Calculated properties

| Crystal | Symmetry | Case | experiment | Functional | Remark | Result |
|---|---|---|---|---|---|---|
| baddeleyite-type HfO<sub>2</sub> | - | neutral O vacancy defect (4-fold site), supercell of 24 atoms, under hafnium-rich conditions | - | PBE | - | defect formation enthalpy ΔH<sub>f</sub> 0.99 eV |
| GaInO<sub>3</sub> | R-3, #148 | - | GaInO3 (β-Ga2O3 type, C2/m): band gap = 3.3 eV (approximate) | PBE0@PBE | - | computed VBM–CBM gap 4.09 eV |
| cubic Laves phase ZrNi<sub>2</sub> | - | - | - | LDA (VWN) | - | D(E) averaged from about 0.4 eV below to about 0.4 eV above E<sub>F</sub> 1.019 states/eV per atom |
| cubic spinel SiGe<sub>2</sub>N<sub>4</sub> | - | - | - | WC | doubtful: it includes the strain energy of another functional's geometry | heat of formation -0.39 eV per atom |